First-principles data

## Ir₂CoNi (C2/m), uniaxial strain ∥ [100]: +1.5%, transverse dimensions constant
DFT-r2SCAN results
lowest q = 0 optical phonon frequency ν_opt (minus sign if imaginary): 106.7 cm-1

## Sc₂Te (I4/mmm), -1.5% (001) biaxial strain
DFT-HSE06 results
lowest q = 0 optical phonon frequency ν_opt (minus sign if imaginary): 93.18 cm-1